DFT results

With EAM (force field), we obtain for Fe3Pt2Ni (space group P4/mmm) a largest normal-mode wavenumber at the simulation cell's Brillouin-zone center of 294.1 cm⁻¹.

With WC, we obtain for Cs$_2$Rb$_2$BeAsP (space group R3m) a largest normal-mode wavenumber at the simulation cell's Brillouin-zone center of 812.0 cm⁻¹ and a ΔH$_{mix}$ relative to Cs$_2$Rb$_2$BeP$_2$ (R-3m) and Cs$_2$Rb$_2$BeAs$_2$ (R-3m) of 0.379 meV atom⁻¹.

With r2SCAN, we obtain for Sr$_3$MgCo$_2$O$_6$ (space group C2) (remark: not the ground state) a largest normal-mode wavenumber at the simulation cell's Brillouin-zone center of 654.7 cm⁻¹, a largest local magnetic moment (spin contribution) of 2.429 Bohr magnetons and a ΔH$_{mix}$ relative to SrMgO$_2$ (P3121) and SrCoO$_2$ (P3121) of -4.131 meV atom⁻¹.

Calculations on ordered Sn$_{0.25}$Si$_{0.25}$Ge$_{0.5}$ (space group Pmn2$_1$) with PET-OMat-S (machine-learned potential) yield a largest normal-mode wavenumber at the simulation cell's Brillouin-zone center of 366.3 cm⁻¹ and a ΔH$_{mix}$ relative to SnGe$_3$ (Pmn21) and SnSi$_3$ (Pmn21) of 12.87 meV atom⁻¹.

With PBEsol, we obtain for Cu$_2$ZnGeSe$_2$S$_2$ (space group C2) a largest normal-mode wavenumber at the simulation cell's Brillouin-zone center of 347.7 cm⁻¹ and a ΔH$_{mix}$ relative to Cu$_2$ZnGeSe$_4$ (I-42m) and Cu$_2$ZnGeS$_4$ (I-42m) of 3.434 meV atom⁻¹.

With N12, we obtain for ZnSnSb2 (space group I-42d) a largest normal-mode wavenumber at the simulation cell's Brillouin-zone center of 194.4 cm⁻¹.

Calculations on CeSn3O8 (space group Pm-3m) with optPBE-vdW yield a largest normal-mode wavenumber at the simulation cell's Brillouin-zone center of 622.2 cm⁻¹.

Calculations on Rb$_2$InBr$_5$ (space group P4/mmm) with HSE06 yield a largest normal-mode wavenumber at the simulation cell's Brillouin-zone center of 195.9 cm⁻¹.

With MACE-MPA-0 (machine-learned potential), we obtain for wurtzite zinc(II) oxide a largest normal-mode wavenumber at the simulation cell's Brillouin-zone center of 506.8 cm⁻¹.

With PBEsol, we obtain for BaSrMnTeO6 (space group F-43m) (remark: not the ground state; doubtful: the k-mesh, or the interpolation on it, may be too coarse) a largest normal-mode wavenumber at the simulation cell's Brillouin-zone center of 558.5 cm⁻¹.

Calculations on MgCuInTeS2 (space group Cm) with r2SCAN yield a largest normal-mode wavenumber at the simulation cell's Brillouin-zone center of 335.6 cm⁻¹ and a ΔH$_{mix}$ relative to MgCuInTe$_3$ (Cm) and MgCuInS$_3$ (Cm) of 20.22 meV atom⁻¹.

With HSE06, we obtain for La$_5$YSc$_2$O$_{12}$ (space group P1) a largest normal-mode wavenumber at the simulation cell's Brillouin-zone center of 585.0 cm⁻¹ and a ΔH$_{mix}$ relative to Y$_3$ScO$_6$ (R-3) and La$_3$ScO$_6$ (R-3) of 7.662 meV atom⁻¹.

With PET-OMat-S (machine-learned potential), we obtain for L10 MnPd (space group P4/mmm) (under uniaxial strain of +2% in the [001] direction) (remark: doubtful: it relaxed to a cell whose proportions differ from the given one's by over 8%) a largest normal-mode wavenumber at the simulation cell's Brillouin-zone center of 209.1 cm⁻¹, an E(ε) − E(0) of 0.489 meV atom⁻¹ and a σ (uniaxial, tension positive) of 0.426 GPa.

With GAM, we obtain for CrCu$_2$ScN (space group P4/mmm) (remark: doubtful) a largest normal-mode wavenumber at the simulation cell's Brillouin-zone center of 580.6 cm⁻¹.

With r2SCAN, we obtain for SnSi2Ge (space group Imm2) a largest normal-mode wavenumber at the simulation cell's Brillouin-zone center of 439.9 cm⁻¹ and a ΔH$_{mix}$ relative to SnSi$_3$ (Imm2) and SnGe$_3$ (Imm2) of 9.470 meV atom⁻¹.

With MACE-MPA-0 (machine-learned potential), we obtain for Ag$_2$Hf$_2$NbPO$_{10}$ (space group C2) a largest normal-mode wavenumber at the simulation cell's Brillouin-zone center of 949.3 cm⁻¹.

With PBEsol, we obtain for Ca$_2$VO$_3$ (space group Immm) (under uniaxial strain of +0.8% in the [010] direction) a largest normal-mode wavenumber at the simulation cell's Brillouin-zone center of 490.9 cm⁻¹, a largest local magnetic moment (spin contribution) of 2.106 Bohr magnetons, an E(ε) − E(0) of 0.637 meV atom⁻¹ and a σ (uniaxial, tension positive) of 2.117 GPa.

With MACE-MPA-0 (machine-learned potential), we obtain for In$_2$MnSnS$_4$ (space group I-42m) a largest normal-mode wavenumber at the simulation cell's Brillouin-zone center of 339.4 cm⁻¹.

With r2SCAN, we obtain for Mg$_4$PtAu$_3$Sb$_4$ (space group P-43m) a largest normal-mode wavenumber at the simulation cell's Brillouin-zone center of 245.9 cm⁻¹ and a ΔH$_{mix}$ relative to MgPtSb (F-43m) and MgAuSb (F-43m) of -28.09 meV atom⁻¹.

With r2SCAN, we obtain for manganese monoxide (MnO) (space group Cmc2$_1$) (-2% (001) biaxial strain) a largest normal-mode wavenumber at the simulation cell's Brillouin-zone center of 520.2 cm⁻¹, a largest local magnetic moment (spin contribution) of 4.046 Bohr magnetons, an E(ε) − E(0) of 4.142 meV atom⁻¹ and an average in-plane stress (σ$_{xx}$ + σ$_{yy}$)/2 (tensile > 0) of -2.587 GPa. Measurements on unstrained MnO (phase not stated) find an ordered moment of 4.58 μB (for Mn, type-II antiferromagnetic phase).

Calculations on MnCo (space group Pmmn) (using the MnIr cell parameters) with PET-OMat-S (machine-learned potential) yield a largest normal-mode wavenumber at the simulation cell's Brillouin-zone center of 257.6 cm⁻¹.

With r2SCAN+D3(BJ), we obtain for Bi2S3 (space group C2/c) a largest normal-mode wavenumber at the simulation cell's Brillouin-zone center of 295.5 cm⁻¹.

Calculations on normal spinel magnesium indium oxide with PBEsol yield a largest normal-mode wavenumber at the simulation cell's Brillouin-zone center of 578.3 cm⁻¹.

Calculations on PbGe$_2$STe$_2$ (space group Cm) with r2SCAN yield a largest normal-mode wavenumber at the simulation cell's Brillouin-zone center of 213.0 cm⁻¹.